NH4CrF4 (space group No. 135) by r2SCAN+U+rVV10 => nearest neighbours (N–H) 1.03 Å, nearest neighbours (Cr–F) 1.89 Å